Calculated properties

* Zn3In3As4Te2 [P-4m2], (116) surface: DFT (r2SCAN) (remark: on (116), O next to In, H to As) r²SCAN barrier height Eb for dissociative chemisorption of gaseous H2O 0.17 eV, r2SCAN activation energy for dissociation of adsorbed H2O 0.93 eV, r2SCAN transition-state energy for H2O dissociation 0.17 eV, E_ads(dissociated H2O, adjacent fragments, r2SCAN) -0.21 eV
* ZrPtGe [F-43m], interstitial He: DFT (r2SCAN) change in total magnetic moment of the cell on adding one He atom 0.00 μ_B